Simulation summary

formula	symmetry	theory	result
USCl3	Imma	r2SCAN+rVV10	volume 28.5 Å³ per atom
CrIrO4	Cmmm	r2SCAN+U	mean Bader charge (Cr) 1.98 e; mean Bader charge (Ir) 2.02 e; mean Bader charge (O) -1.00 e
Zr4MnIr3	I4/mmm	DFT (r2SCAN)	states at the Fermi level 0.85 per eV per atom
La3Ta2P2N4	I4/mmm	DFT (r2SCAN)	unscreened plasma energy of free electrons 2.26 eV; least unscreened plasma energy over polarisations 0.25 eV; lowest plasmon 0.80 eV; interband onset 0.40 eV; width of clear window above plasmon 0.69 eV; sunlight absorbed by an opaque piece 64 %
LaSnOS2	P4/nmm	DFT (r2SCAN)	colour CIELAB (L*) 55; colour CIELAB (a*) 2; colour CIELAB (b*) 3; colour CIELAB (C*) 3
AgIn3	R-3m	DFT (r2SCAN)	electrons per atom (filled shells, Ag 4d) 9.8; band centre from the Fermi level (filled shells, Ag 4d) -5.18 eV; electrons per atom (filled shells, In 5s) 1.3; band centre from the Fermi level (filled shells, In 5s) -5.00 eV; electrons per atom (filled shells, In 5p) 1.9; band centre from the Fermi level (filled shells, In 5p) -3.52 eV
K2ZrTe3O12	R-3m	r2SCAN shifted to the HSE06 gap	refractive index at 589 nm (across c) 1.82; refractive index at 589 nm (along c) 1.87
Na2NbF6	P4_2/mnm	DFT (r2SCAN)	density 3.27 g/cm³
C15H11BrO3S	P-1	r2SCAN+rVV10 shifted to the HSE06 gap	refractive index at long wavelengths 1.85; electronic permittivity 3.41; refractive index at 589 nm 1.91; birefringence at long wavelengths 0.253; birefringence at 589 nm 0.295; Abbe number 17
NbPdCu2	Pmmn	DFT (r2SCAN)	interband ε2 (3 eV) 17; interband ε2 (5 eV) 9.0
TiTa2Rh9	P4/mmm	DFT (r2SCAN)	electrons per atom (filled shells, Ti 3d) 2.7; band centre from the Fermi level (filled shells, Ti 3d) -2.35 eV; electrons per atom (filled shells, Ta 5d) 3.7; band centre from the Fermi level (filled shells, Ta 5d) -3.30 eV; electrons per atom (filled shells, Rh 4d) 8.2; band centre from the Fermi level (filled shells, Rh 4d) -2.97 eV
Ta2WSe2S4	P3m1	r2SCAN+rVV10	resistivity times mean free path along worst axis 413 ×10⁻¹⁶ Ω m²; spin polarisation of current 14 %
K3NpPu3Te8	R-3m	r2SCAN+rVV10	magnetisation 0.24 T
Ta2Mn3Al	P6_3/mmc	DFT (r2SCAN)	colour CIELAB (L*) 80; colour CIELAB (a*) 2; colour CIELAB (b*) 3; colour CIELAB (C*) 3
GaNb2F11	Ibam	DFT (r2SCAN)	volume 16.7 Å³ per atom
Zr3NiPt2Zn3	P-62m	DFT (r2SCAN)	resistivity times mean free path along worst axis 20.5 ×10⁻¹⁶ Ω m²